Computed values

Calculations on a C atom (in C2H5; bonded to 3 H and C) of reacted GaEt3 (split into C4H10Ga (on Ge) and C2H5 (on Si)) on clean p(2×2)-reconstructed Si$_{0.5}$Ge$_{0.5}$(100) surface with asymmetric dimers (at a coverage of 0.82/nm²) with r²SCAN ΔSCF on r²SCAN+rVV10 geometries (remark: not checked against measurements; one random arrangement of the alloy; other products may be lower) yield a C 1s core-level shift (CLS) referenced to the C atom with 3 H and one C as neighbors in an isolated GaEt3 molecule of -0.93 eV, an initial-state part of the C 1s shift (relative to C bonded to 3 H and C in gaseous GaEt3) of 0.83 eV and a final-state contribution to the C 1s core-level binding-energy shift relative to C bonded to 3 H and C in gas-phase GaEt3 of -1.76 eV. With RPBE ΔSCF on r²SCAN+rVV10 geometries, we obtain for a C atom (bonded to 3 H and C) of intact adsorbed EtSH on Cu(100) (clean surface) (at a coverage of 0.99/nm²) (remark: not checked against measurements; the hole is probably overscreened in this small cell) a core-level C 1s binding-energy shift (relative to C bonded to 3 H and C in gaseous EtSH, after adding the adsorbate-free surface's work function) of -0.89 eV. Calculations on a C atom (bonded to 3 H and N; one of 8 alike) of intact adsorbed Hf(NMe2)4 on hydroxylated m-HfO$_2$($\bar{1}$11) slab with 2.3 singly coordinated and 2.3 bridge-bonded OH groups per nm² of surface (at a coverage of 0.76/nm²) with PBEsol ΔSCF on r²SCAN+rVV10 geometries (remark: not checked against measurements; at best metastable, as a reacted form is lower) yield a core-level C 1s binding-energy shift relative to C bonded to 3 H and N in gaseous Hf(NMe2)4, a mean over 8 such atoms of -0.70 eV. Calculations on a C atom (in C8H17CoN2; bonded to 3 H and C; C-C 1.50 Å) of the adsorbed product of the step O-H* + Co(iPr-amd)2 → O-Co(iPr-amd)* + HiPr-amd (iPr-amd = N,N'-diisopropylacetamidinato) on (101) surface of α-cristobalite SiO$_2$ with a single-silanol density of 4.9 nm⁻² (at a coverage of 0.61/nm²) with HSE06 ΔSCF on r²SCAN+rVV10 geometries (remark: not checked against measurements; the product may have lower forms) yield a ΔBE(C 1s) vs. gas-phase CH$_4$ (reference C bonded to 4 H) of 0.13 eV. Calculations on a C atom (bonded to 3 F and C; one of 2 alike) of intact adsorbed hexafluoroacetylacetone (enol) on pristine α-Al$_2$O$_3$(0001) (at a coverage of 0.73/nm²) with r²SCAN ΔSCF on r²SCAN+rVV10 geometries (remark: not checked against measurements; at best metastable, as a reacted form is lower; a bond of the surface opens; less sure, as electrons probably drifted into a level that the hole pulls down) yield a C 1s BE shift relative to the free Hhfac molecule (C bonded to 3 F and C), 2-atom average of -0.93 eV and a final-state (screening) part of the C 1s shift (relative to C bonded to 3 F and C in gaseous Hhfac, a mean over 2 such atoms) of -1.22 eV. Calculations on a C atom (bonded to H and 2 C, and to Ga of the surface; one of 2 alike) of intact adsorbed MgCp2 on bare GaN(10-10) (coverage 1.01 per nm²) with PBEsol ΔSCF on r²SCAN+rVV10 geometries (remark: not checked against measurements; partly dissociated, with a bond stretched by over 18%) yield a carbon 1s core-electron binding energy shift (ΔCEBE) relative to the C site bonded to H, 2 C and Mg in a free magnesocene molecule of -0.64 eV. Calculations on Bi on Ge's site next to C on Ge's site in diamond-cubic Ge [Fd-3m] (at the measured lattice, charge -1, atom: C with 3 Ge at 1.98 to 2.00 Å, part of the defect) with HSE06 ΔSCF on r²SCAN geometries (remark: such values missed their lab check; one k-point can split like atoms by about 0.3 eV) yield a C 1s core-level binding energy shift relative to substitutional C on the Ge site in charge state 0 of -1.72 eV. Calculations on a C atom (bonded to H and 3 F) of intact adsorbed CHF3 on bare monoclinic ZrO2(-111) (coverage 0.75 per nm²) with r²SCAN ΔSCF on r²SCAN+rVV10 geometries (remark: not checked against measurements; less sure, as electrons probably drifted into a level that the hole pulls down) yield a C 1s BE relative to that of C coordinated to H and 3 F in CHF$_3$ vapor of -1.21 eV and a carbon 1s shift, final-state (screening) part, relative to C bonded to H and 3 F in gaseous CHF$_3$ of -1.66 eV. With HSE06 ΔSCF on r²SCAN+rVV10 geometries, we obtain for a C atom (in C2H3O2; bonded to 2 O and C) of reacted acetic acid (split into C2H3O2 (on Zn) and H (on O)) on pristine (10$\bar{1}$0)-oriented slab of wurtzite-phase ZnO (at a coverage of 0.75/nm²) (remark: not checked against measurements; other products may be lower; less sure, as electrons probably drifted into a level that the hole pulls down) a C 1s binding energy shift relative to C bonded to 2 O and C in gas-phase AcOH of -1.54 eV. With RPBE ΔSCF on r²SCAN+rVV10 geometries, we obtain for a C atom (bonded to 3 H and Hf) of intact adsorbed Hf(MeCp)2Me(OMe) on (2×2)-O_hcp/Ru(0001) at θ_O = 0.25 (at a coverage of 0.57/nm²) (remark: not checked against measurements; at best metastable, as a reacted form is lower) a core-level C 1s binding-energy shift (relative to C bonded to 3 H and Hf in gaseous Hf(MeCp)2Me(OMe), after adding the adsorbate-free surface's work function) of -0.51 eV. With r²SCAN ΔSCF on r²SCAN+rVV10 geometries, we obtain for a C atom (in CO; bonded to O, and to 4 W of the surface) of the adsorbed product of the step CCTBA → CO* + C11H10Co2O5* (CCTBA dissociates at its Co-C bond) on W(110) (clean surface) (at a coverage of 0.88/nm²) (remark: not checked against measurements; the product may have lower forms) a core-level C 1s binding-energy shift (relative to C bonded to O and Co in gaseous CCTBA, a mean over 6 such atoms, after adding the adsorbate-free surface's work function) of -3.61 eV, an initial-state part of the C 1s shift (relative to C bonded to O and Co in gaseous CCTBA, a mean over 6 such atoms, after adding the adsorbate-free surface's work function) of -0.41 eV and a final-state (screening) part of the C 1s shift (relative to C bonded to O and Co in gaseous CCTBA, a mean over 6 such atoms, after adding the adsorbate-free surface's work function) of -3.20 eV. With HSE06 ΔSCF on r²SCAN geometries, we obtain for the F$_{\mathrm{i}}$–C$_{\mathrm{i}}$ pair in 4H-carborundum (4H polytype, charge -3, atom: C with 1 C at 1.49 Å and 4 Si at 1.71 to 2.18 Å, part of the defect) (remark: such values missed their lab check) a C 1s core-level binding energy shift relative to the average over C sites in the perfect crystal of -3.17 eV. With PBEsol ΔSCF on r²SCAN+rVV10 geometries, we obtain for a C atom (bonded to H, 2 C and Pt) of intact adsorbed Pt(MeCp)Me3 on Rh(111) (clean surface) (at a coverage of 1.01/nm²) (remark: not checked against measurements; partly dissociated, with a bond stretched by over 18%) a core-level C 1s binding-energy shift (relative to C bonded to H, 2 C and Pt in gaseous Pt(MeCp)Me3, 1.43, 1.43 and 2.33 Å from its heavy neighbours, after adding the adsorbate-free surface's work function) of -1.21 eV. Calculations on a C atom (bonded to H, 2 C and Co, and to Ir of the surface) of intact adsorbed CoCp2 on Ir(111) (clean surface) (at a coverage of 0.98/nm²) with RPBE ΔSCF on r²SCAN+rVV10 geometries (remark: not checked against measurements; partly dissociated, with a bond stretched by over 18%; may be in another magnetic state) yield a shift in C 1s core ionisation energy (binding energy plus adsorbate-free surface work function) relative to carbon attached to 4 H in CH$_4$ gas of -1.36 eV. Calculations on a C atom (in C8H21N2Si; bonded to 3 H and C; one of 6 alike) of reacted SiH2(NHtBu)2 (split into C8H21N2Si (on Si) and H (on Si)) on bare Si(100), with buckled dimers (p(2×2)) (coverage 0.42 per nm²) with PBEsol ΔSCF on r²SCAN+rVV10 geometries (remark: not checked against measurements; other products may be lower) yield a core-level C 1s binding-energy shift (relative to C bonded to 3 H and C in gaseous SiH2(NHtBu)2) of -0.29 eV. With PBEsol ΔSCF on r²SCAN+rVV10 geometries, we obtain for a C atom (in C6H19HfN4; bonded to 3 H and N; one of 2 alike) of the adsorbed product of the step N-Hf(NEtMe)3* + N2H4 → N-Hf(NEtMe)2(NHNH2)* + HNEtMe (earlier: Hf(NEtMe)4 binds at N-H and loses NEtMe as HNEtMe) on β-Si$_3$N$_4$(0001) surface with 6.0 NH$_2$ and 6.0 NH groups per nm² (at a coverage of 0.67/nm²) (remark: not checked against measurements; the product may have lower forms) a C 1s binding-energy shift relative to gas-phase Hf(NEtMe)4 (C bonded to 3 H and N), averaged over 4 atoms of this kind of -1.39 eV. Calculations on a C atom (bonded to 3 H and C; one of 6 alike) of intact adsorbed 2,2,6,6-tetramethyl-3,5-heptanedione (enol) on Mo(110) (clean surface) (at a coverage of 0.65/nm²) with PBEsol ΔSCF on r²SCAN+rVV10 geometries (remark: not checked against measurements) yield a core-level C 1s binding-energy shift (relative to C bonded to 3 H and C in gaseous Hthd, a mean over 6 such atoms, after adding the adsorbate-free surface's work function) of -0.81 eV. Calculations on a C atom (bonded to 3 H and N; one of 8 alike) of intact adsorbed Hf(NMe2)4 on hexagonal La$_2$O$_3$ with a bare (0001) surface (at a coverage of 0.83/nm²) with PBEsol ΔSCF on r²SCAN+rVV10 geometries (remark: not checked against measurements; a little less sure, as it converged slowly) yield a core-level C 1s binding-energy shift relative to C bonded to 3 H and N in gaseous Hf(NMe2)4, a mean over 8 such atoms of -0.89 eV.